Calculated properties

compound, space group, system, theory, remark, result
H2S adsorbed on hydroxylated anatase TiO2(001) with 4.7 × 10¹⁴ terminal OH per cm², -, 0.78 intact molecules per nm², ωB97M-V//r2SCAN+rVV10, not checked against measurements; the real surface's reconstruction is left out, "energy of adsorption, negative when adsorption is favorable -0.38 eV"
the gas-phase reaction SiF2I2 → SiF2 + I2, -, -, transition-state theory on ωB97M-V//PBE0-D3(BJ) with Lindemann falloff, this method missed its lab check on main-group rates; spin-contaminated, log10 of the first-order rate constant in s⁻¹ at 300 °C under 100 Pa of N2 -16.3
adsorbed CH3C(CH2)CH3 species on the N-terminated (10-11) facet of ε-phase TaN, -, -, r2SCAN+rVV10//rev-vdW-DF2, the same calculation in rev-vdW-DF2 missed its lab check, Ead (negative = bound) -2.23 eV; reaction energy of formation from gaseous CH4 and gaseous H2 1.47 eV
graphite(0001) slab, -, "one impact of a neutral 30 eV Ar atom, incident at 90° to the surface plane, undeflected path 0.08 Å from one C and 1.36 Å from a second, both in the topmost layer, target temperature 0 K, depth increasing inward from the highest host atom", r2SCAN molecular dynamics, "one trajectory, not a mean", PE gain (t = 69 fs) 15.58 eV; PE gain (t = 82.2 fs) 11.67 eV; PE gain (t = 93.3 fs) 11.16 eV; PE gain (t = 135.7 fs) 12.16 eV
Bi-doped 3C-SiC (F-43m) with 6.25% of the C sites substituted (3.0×10²¹ cm⁻³), -, "neutral dopants in a periodic supercell, undoped r2SCAN lattice parameters, without SOC", DFT (r2SCAN), not checked against measurements, impurity potential seen by electrons 0.00 eV from EC at a crystal momentum transfer of 1.44 Å⁻¹ (rms matrix element × V_cell) 160 eV Å³
Al(CH3CH(CH2)CH3)3Cl adsorbed on Al/Ir-terminated IrAl(110), -, -, RPBE//rev-vdW-DF2, the same calculation in rev-vdW-DF2 missed its lab check; a bond is so stretched that an adsorbate may be little more than its pieces, "energy of formation from Al(s), CH4(g), HCl(g) and H2(g) 9.44 eV"
monoclinic IGZO (InGaZnO4), "P2/m, No. 10", "substitutional iron on the gallium site (Fe_Ga), Ga and Zn ordered in rows, charge +1, spin 2, about Cs symmetry, nucleus: Fe with 5 O at 1.81 to 1.98 Å, part of the defect and with the most spin", PBEsol on HSE06 geometries, "transition-metal guests' couplings missed their lab check; the orbital term is left out, and may be large", A_iso(⁵⁷Fe) -14.1 MHz; anisotropic ⁵⁷Fe hyperfine coupling constant b (A∥ = a + 2b) -4.09 MHz
splitting of SiF3–CH3 (a cluster mimicking low-k organosilica) at the Si–C bond by HF2⁻ under aqueous conditions, -, "no further explicit waters, etchant at 1 mol/L, associative path", PBE0-D3(BJ)/SMD//B3LYP-D4, "this method missed its lab check; no saddle was found, so a constrained structure stands in for it; in ωB97M-V/SMD it lies below a neighboring minimum, so is no barrier from that side; with so few waters the separated reactants lie too high, so the etchant seems too reactive", "G_rel of the 1st TS (forming Si–F bond, 25 °C, zero at separated reactants) 25.9 kJ/mol"
diamond cubic silicon, -, "pair made of oxygen at an interstitial site and a sulfur substitutional (O_i–S_Si), charge +1, spin 1/2, about C1 symmetry, nucleus: S with 3 Si at 2.26 to 2.36 Å, part of the defect, 2.93 Å from the atom with the most spin", hybrid DFT (HSE06), the isotropic part lacks core polarization, A_iso(³³S) 133 MHz; ³³S axial hyperfine coupling constant b (where A∥ = a + 2b) 1.62 MHz
normal-density amorphous SiO2 generated by bond switching, -, "reaction Si-O + NH3 → Si-NH2 + H-O of one molecule with one Si-O bond, in the product state after cleavage of one typical Si–O bond (length 1.61 Å, Si–O–Si angle 132°, Si center bound to 4 O, departing O to 2 Si)", r2SCAN+rVV10, the glass is a bond-switching model; the attacked bond doesn't fully break, Bader charge on the attacked Si atom 3.24 e; atoms-in-molecules (AIM) net charge of the leaving oxygen -1.48 e; net Bader charge on the reacting molecule's N -1.65 e; Bader charge q(H) of the transferred atom 0.66 e
Rh, Fm-3m, "Ag migration by the vacancy mechanism, path: the lowest for long-range travel, on Rh's site, paired with a vacancy of Rh", DFT (r2SCAN), -, migration energy 1.89 eV
oxidative addition Ir(CH2CHCH2)(CO)2(g) + SiH2Cl2(g) → Ir(CH2CHCH2)(SiH2Cl)Cl(CO)2(g), -, -, PBE0-D3(BJ)//ωB97X-D3(BJ), the same calculation in ωB97M-V missed its lab check on activation energies, singlet TS enthalpy relative to isolated reactants (T = 298 K) 55.0 kJ/mol
dissociation of Ir(OAc)⁺ into Ir⁺ and OAc in the gas phase, -, -, ωB97M-V//ωB97X-D3(BJ), not checked against measurements; a ground state's spin is unsure, E_diss at 0 K 4.52 eV
ceria (CeO2), Fm-3m, F on O's site, r2SCAN with HSE06 band edges, a further charge may be stable; this method missed its lab check, highest stable charge state 1 e; q_min (lowest stable charge state) 0.00 e
layered hexagonal (held flat) GaN with La on 16.7% of the cation sites, -, "clamped to the wurtzite phase's (0001) plane at +3% biaxial strain, one quasi-random Ga40La8N48 cell", r2SCAN+rVV10, the same calculation in HSE06 missed its lab check, calculated Eg (counting any defect levels) 1.46 eV
isolated neutral Sr–Zr diatomic system, -, putative electronic ground state, scalar-relativistic r2SCAN, -, HOMO energy at 1.3 Å -4.04 eV; HOMO energy at 1.4 Å -3.75 eV; HOMO energy at 1.5 Å -3.22 eV; HOMO energy at 1.6 Å -2.85 eV; HOMO energy at 1.8 Å -2.50 eV; HOMO energy at 2 Å -2.49 eV
isolated neutral As–Te diatomic system, -, "lowest state found, E(AB) − E(A) − E(B)", scalar-relativistic ωB97M-V, not checked against measurements, interatomic potential energy U(r) at r = 1.4 Å 36.00 eV; interatomic potential energy U(r) at r = 1.5 Å 22.93 eV; interatomic potential energy U(r) at r = 1.6 Å 13.90 eV; interatomic potential energy U(r) at r = 1.8 Å 3.544 eV; interatomic potential energy U(r) at r = 2 Å -0.923 eV; interatomic potential energy U(r) at r = 2.2 Å -2.446 eV
wurtzite-type ZnO with magnesium substituted on 66.7% of the cation sites, -, "(0001) film, +1% biaxial strain, one Mg32Zn16O48 SQS", r2SCAN+rVV10, -, effective coordination number (ECN) of Mg 4.0; mean interatomic distance from Mg to its bonded neighbors 1.972 angstrom; effective coordination number (ECN) of Zn 4.0; mean interatomic distance from Zn to its bonded neighbors 1.982 angstrom; effective coordination number (ECN) of O 4.0; mean interatomic distance from O to its bonded neighbors 1.975 angstrom
freestanding (100)-oriented monoclinic ZrO2 (P21/c) thin film with a thickness of 6 cation layers, -, "pristine surfaces, 2D lattice optimized, areas of the initial as-cut cell", one-shot HSE06 on r2SCAN+rVV10 orbitals and geometries, not checked against measurements, surface energy σ (mean of both faces) 1.62 J/m2; total energy relative to the bulk m-phase (P21/c) 466.1 meV per cation
amorphous In2O3, -, "In atom (with a share of the trapped electrons; neighbours O at 2.08, 2.12, 2.31 and 2.39 Å; nearest metal In at 2.80 Å; 1.97 Å from the defect) at an O vacancy (charge 0; the missing O was bonded to 4 In; nearest metals In at 1.8 Å, In at 2.0 Å, In at 2.6 Å, In at 3.0 Å and In at 3.7 Å)", LAK ΔSCF on r2SCAN geometries, not checked against measurements; a learned potential made the glass; it may ionize in a larger cell, In 3d BE shift vs. mean In BE of the defect-free film -0.18 eV
bond scission in adsorbed CNH2 yielding CNH* + H* on the Ni/Si termination of NiSi(010) (Miller indices for b < a < c), -, -, harmonic transition-state theory on optB88-vdW//rev-vdW-DF2, the same calculation in rev-vdW-DF2 missed its lab check on barriers, log10 k_fwd (s⁻¹) at 200 °C 3.5; log10 k_fwd (s⁻¹) at 300 °C 5.3; log10 k_fwd (s⁻¹) at 400 °C 6.5; base-10 logarithm of the per-site reverse rate constant in s⁻¹ at 300 °C and unit coverages 4.9
electron-impact ion-pair formation from gas-phase SiCl2BrI giving SiCl2Br⁺ and I⁻, -, -, r2SCAN-D4//ωB97X-D3(BJ), not checked against measurements, 0 K thermochemical limit for the reaction 7.79 eV
an adlayer of CO on Ru(0001), -, 1.02 nm² cell, r2SCAN+rVV10//rev-vdW-DF2, "the surface itself rearranges; at best metastable in rev-vdW-DF2; a forced packing, past saturation", "E_ads per adsorbate at 19.6 nm⁻² (average, negative = bound) -0.54 eV"
rutile TiO2 with 2 Sc for Ti and 1 O vacancy in 16 formula units, -, "lowest arrangement found, stress-free, space group P1, the ideal rutile cell's axes a ≤ b, single domain at 0 K and fixed strain", DFT (PBEsol), "the same calculation in r2SCAN+rVV10 missed its lab check; the rutile cell can't hold a distortion that may lower it; the cell is polar, so this may be a frozen ferroelectric's response; undoped rutile TiO2 comes out much too soft", "differential permittivity along c averaged over fields from −1 to +1 MV/cm 252; induced dipole moment per unit volume at 1 MV/cm along +c or −c, whichever is dielectrically stiffer 18.37 μC cm⁻²; volumetric energy density stored at a c-axis bias of 1 MV/cm of the stiffer polarity 8.04 J/cm³; induced polarization P_ind at E = 1 MV/cm (along c, softer polarity) 26.14 μC cm⁻²; U_stored (E = 1 MV/cm, E ∥ c, softer polarity) 10.46 J/cm³"
W(110) (clean surface), -, "reaction HfCl4 → HfCl3* + Cl* at a full inhibitor layer of tris(dimethylamino)(methyl)silane (bound by SiMe(NMe2)3 → SiC5H15N2* + C2H6N*; 1.3 per nm²), less one molecule per cell,, cell footprint 1.48 nm², gas pressure set to 10 Pa", transition-state theory on optB88-vdW//r2SCAN+rVV10, not checked against measurements; with estimated vibrations, "log10 of the first-order rate constant for reaction of the adsorbed species, in s⁻¹, at 250 °C 8.8"
third transition state in the aqueous cleavage of the Ge-F bond of Ge(OH)3-F by water, -, "3 further explicit waters, in pure water, associative path; at this point: Ge-F breaks", B3LYP-D4/C-PCM, -, internuclear distance of the scissile Ge–F bond to the leaving group 2.524 angstrom; imag. freq. (abs. value) 126 cm⁻¹
Cu2Cd Laves phase, "P63/mmc, No. 194", geometry optimized at the r²SCAN level, PBEsol + Boltzmann transport with a constant mean free path, the same calculation in r2SCAN missed its lab check, "ordinary Hall coefficient R0 at 295 K in a weak field parallel to a (negative for electron-like carriers) -0.610 ×10⁻¹⁰ m³/C; RH (ordinary, B → 0, B ∥ c, T = 295 K, negative if electron-like) -0.795 ×10⁻¹⁰ m³/C; orientation-averaged normal Hall coefficient at 295 K (low field, negative for n-type conduction) -0.672 ×10⁻¹⁰ m³/C"
"Cu2O(100) surface bearing 5.6 bridging OH groups per nm², representing the native oxide of copper", -, "reaction Ru(acac)2(CO)2 → Ru(acac)(CO)2* + acac* (Ru(acac)2(CO)2 = bis(acetylacetonato)dicarbonylruthenium), surface cell area 1.43 nm²", HSE06-D3(BJ)//r2SCAN+rVV10, not checked against measurements, E(adsorbed products) − E(separated reactants) -0.04 eV
SiClI3_ads → SiI3_ads + Cl_ads on silicon-terminated CoSi2(111), -, -, harmonic transition-state theory on optB88-vdW//rev-vdW-DF2, the same calculation in rev-vdW-DF2 missed its lab check on barriers, log10 k_fwd (s⁻¹) at 200 °C 3.9; log10 k_fwd (s⁻¹) at 300 °C 5.6; log10 k_fwd (s⁻¹) at 400 °C 6.7; base-10 logarithm of the per-site reverse rate constant in s⁻¹ at 300 °C and unit coverages -1.7; log10 of the reaction probability per gas-surface collision at 300 °C -5.1
β-Si3N4(0001) with OH and NH coverages of 6.0 and 6.0 nm⁻², -, "etch step (*N)SiF3 + HF(g) + NH3(g) → *NH + NH3(g) + SiF4(g) (HF breaking the last Si-N back bond, with NH3 as the proton's relay; once the site has reacted with 2 HF), cell area 1.50 nm²", r2SCAN+rVV10, "the surface is metastable, as it has a lower form", zero-point vibrational energy (ZPVE) contribution to the transition state energy relative to isolated reactants 0.12 eV; ZPE correction to the reaction energy (separated reactants → separated products) 0.09 eV
"cleavage of hydrogen from surface-bound NH3, with NH2 and H both staying adsorbed, on θ-CuAl2(001) terminated by aluminum", -, -, harmonic transition-state theory on rev-vdW-DF2, this method missed its lab check on barriers, log10 k_fwd (s⁻¹) at 200 °C 5.2; log10 k_fwd (s⁻¹) at 300 °C 6.5; log10 k_fwd (s⁻¹) at 400 °C 7.4; base-10 logarithm of the per-site reverse rate constant in s⁻¹ at 300 °C and unit coverages 2.3; log10 of the reaction probability per gas-surface collision at 300 °C -1.7
excess Cu atom in borophosphosilicate glass with B/Si = 3/14 and P/Si = 2/14, -, "charge q = +2, EF − E_VBM = Eg/2, mean of the per-cell minimum-energy sites", r2SCAN+rVV10 on r2SCAN geometries, not checked against measurements; the glass is a bond-switching model, solution energy with respect to elemental bulk Cu 3.78 eV; solution energy with a gas-phase Cu atom as reference -0.35 eV